Computed values

| Formula | Symmetry | Theory | Transverse elastic wave velocity in the polycrystal [km s⁻¹] | Elastic-constant Debye temperature T_D [K] |
|---|---|---|---|---|
| Pd₃NiSiGe₃ | Pm | PET-OMat-S (machine-learned potential) | 2.319 | 310.9 |
| PtAgCu2 | Pmm2 | PBEsol | 1.842 | 258.9 |
| Pt₂NiCo | I4/mmm | MACE-MPA-0 (machine-learned potential) | 2.517 | 352.4 |
| ordered Mg₀.₅Zn₀.₅SnO₃ | R3 | MACE-MPA-0 (machine-learned potential) | 3.257 | 477.0 |
| ordered Si₀.₁₂₅Ge₀.₈₇₅ | P4̄3m | PBEsol | 3.196 | 373.0 |
| TaVMo8Ge3Si3 | C2 | PET-OMat-S (machine-learned potential) | 3.461 | 467.7 |
| Mg3ZnF8 | Immm | SevenNet-l3i5+D3(BJ) (machine-learned potential) | 3.603 | 533.6 |
| GeC₇ | P4̄3m | PBEsol | 8.341 | 1419 |
| Sn₃Si₂GeO₁₂ | P1 | MACE-MPA-0 (machine-learned potential) | 2.102 | 273.7 |
| GaAlCdTe₄ | I4̄ | LDA | 1.871 | 197.4 |
| Mg₆SiSnGe | Imm2 | MACE-MPA-0+D3(BJ) (machine-learned potential) | 3.163 | 373.9 |
| ordered CdTe₀.₇₅S₀.₂₅ | P4̄3m | PBE | 1.591 | 165.1 |